HISS gives the neutral Ca vacancy (V(Ca)) (16-fold site) in Ca3PtZn8 intermetallic (R-3m, #166) (calculated in a cell of 48 atoms) a density of states within about 0.4 eV of the Fermi level of 0.325 states/eV per atom.
PBEsol predicts that a Cu substitutional on Mg (Cu(Mg)) (6-fold site) in majindeite (Mg2Mo3O8) (1 in every 4 substituted) (remark: doubtful: a label or description may not fit the structure that was computed) has a density of states within about 0.4 eV of the Fermi level of 0.292 states/eV per atom.
PBEsol gives In2TeSe (R-3m) a density of states within about 0.4 eV of the Fermi level of 0.447 states/eV per atom.
HSE06 gives Mg6Sn5Bi (Immm) a density of states within about 0.4 eV of the Fermi level of 0.392 states/eV per atom.
PBEsol predicts that the neutral S vacancy (V(S)) (site 2 of 3) in a sheet of TaWS3Se (calculated in a cell of 36 atoms) has a density of states within about 0.4 eV of the Fermi level of 0.415 states/eV per atom.
HSE06 gives a Cu substitutional on Ag (Cu(Ag)) (12-fold site) in Sr2Pt5Ag5 intermetallic (Pmmm, #47) (1 in every 10 substituted) a density of states within about 0.4 eV of the Fermi level of 0.271 states/eV per atom.
HSE06 predicts that a Li substitutional on Nb (Li(Nb)) in Nb3Ir intermetallic (Pm-3n, #223) (1 in every 24 substituted) has a density of states within about 0.4 eV of the Fermi level of 0.452 states/eV per atom.
r2SCAN predicts that Sc3Ni2Cu3 intermetallic (P-62m, #189) has a density of states within about 0.4 eV of the Fermi level of 0.681 states/eV per atom.
SCAN gives the neutral H interstitial (H(i)) in barium iridium rhodium boride (BaIrRhB2) (I-4m2, #119) (calculated in a cell of 25 atoms) a density of states within about 0.4 eV of the Fermi level of 0.264 states/eV per atom.
r2SCAN gives the neutral Mo vacancy (V(Mo)) in Mo6PtGa intermetallic (Pm-3, #200) (calculated in a cell of 32 atoms) a density of states within about 0.4 eV of the Fermi level of 0.728 states/eV per atom.
r²SCAN+SOC predicts that a Ta substitutional on Zr (Ta(Zr)) in Hf3Zr3VBi2 intermetallic (P31m, #157) (1 in every 9 substituted) (remark: doubtful: the cells may differ in a second way, such as a distortion that only some of them made, so their differences needn't come from the stated change) has a density of states within about 0.4 eV of the Fermi level of 0.732 states/eV per atom.
r²SCAN+SOC predicts that lanthanum platinum palladium boride (La2Pt2Pd4B) (I4/mmm, #139) has a density of states within about 0.4 eV of the Fermi level of 0.330 states/eV per atom.
v2-sregTM predicts that MnRuBi4 intermetallic (P2/m, #10) has a density of states within about 0.4 eV of the Fermi level of 0.607 states/eV per atom, a spin polarisation near the Fermi level of -10.17 % and a largest spin moment on one atom of 3.552 μB.
r²SCAN+SOC gives a Ru substitutional on Al (Ru(Al)) (site 1 of 3) in WAl5 intermetallic (P6322, #182) (1 in every 40 substituted) a density of states within about 0.4 eV of the Fermi level of 0.283 states/eV per atom.
r2SCAN predicts that TiV13Co2 intermetallic (Imma, #74) (pair arrangement: intermediate) has a density of states within about 0.4 eV of the Fermi level of 1.262 states/eV per atom.
SCAN+rVV10 predicts that W substituting for Ti in Ti3Ir2Sn3 (P-62m) (1 in 9) (remark: doubtful: the average over energy may be far from the value at the Fermi level itself, and can even change the other way) has a density of states within about 0.4 eV of the Fermi level of 0.644 states/eV per atom.
PBEsol predicts that Zr4AgZn intermetallic (P4/mmm, #123) has a density of states within about 0.4 eV of the Fermi level of 0.788 states/eV per atom.
LDA gives Pd substituting for Ir in Y3Ir2RhZn3 (P-62m) (8.33% Pd) a density of states within about 0.4 eV of the Fermi level of 0.497 states/eV per atom.
PBEsol predicts that the neutral F vacancy (V(F)) (6-fold site) in rubidium palladium fluoride (Rb2PdF5) (P4/mmm, #123) (calculated in a cell of 32 atoms) has a density of states within about 0.4 eV of the Fermi level of 0.099 states/eV per atom.
HSE06 predicts that P substituting for N (site 1 of 3) in Zr7C2N5 (P-1) (1 in 10) has a density of states within about 0.4 eV of the Fermi level of 0.254 states/eV per atom.
r²SCAN+rVV10 gives the neutral La vacancy (V(La)) (site 2 of 2) in La6CO5 (C2/m, #12) (calculated in a cell of 36 atoms) a density of states within about 0.4 eV of the Fermi level of 0.329 states/eV per atom.
r2SCAN gives zinc platinum silicide (Zn2Pt16Si9) (Cm, #8) (pair arrangement: intermediate) a density of states within about 0.4 eV of the Fermi level of 0.240 states/eV per atom.
OFR2 predicts that a Pd substitutional on Pt (Pd(Pt)) in CaPtGa6 intermetallic (P4/mmm, #123) (1 in every 4 substituted) has a density of states within about 0.4 eV of the Fermi level of 0.288 states/eV per atom.
r²SCAN+SOC gives a vanadium substitutional on Ti (site 2 of 2) in titanium aluminum nitride (Ti2AlN) (R3m, #160) (1 in every 14 substituted) a density of states within about 0.4 eV of the Fermi level of 0.421 states/eV per atom.
OFR2 gives a vanadium substitutional on Ti in P-Ti3AlC (1 in every 24 substituted) a density of states within about 0.4 eV of the Fermi level of 0.721 states/eV per atom.
PBEsol predicts that BaSnZnSb2 (Cc) has a density of states within about 0.4 eV of the Fermi level of 0.203 states/eV per atom.
PBEsol gives the neutral Au vacancy (V(Au)) in Sr2Ca2Au intermetallic (C2/m, #12) (calculated in a cell of 30 atoms) a density of states within about 0.4 eV of the Fermi level of 1.127 states/eV per atom.
PBEsol gives zirconium indium nitride (Zr6In2N) (Fm-3m, #225) a density of states within about 0.4 eV of the Fermi level of 0.993 states/eV per atom.
HSE06 predicts that a Li substitutional on Au (Li(Au)) in La6AuGa intermetallic (C2/m, #12) (1 in every 4 substituted) (remark: doubtful: the cells may differ in a second way, such as a distortion that only some of them made, so their differences needn't come from the stated change) has a density of states within about 0.4 eV of the Fermi level of 1.019 states/eV per atom.
OFR2 predicts that a Cu substitutional on Au (Cu(Au)) in Ta4AuSiC2 (P-6m2, #187) (1 in every 4 substituted) has a density of states within about 0.4 eV of the Fermi level of 0.431 states/eV per atom.
r2SCAN gives Ag substituting for Cu in Au2CuAlTe4 (I-42m) (1 in 4) a density of states within about 0.4 eV of the Fermi level of 0.499 states/eV per atom.
r²SCAN+SOC gives Y3Ru2Au intermetallic (P4/mmm, #123) a density of states within about 0.4 eV of the Fermi level of 0.471 states/eV per atom.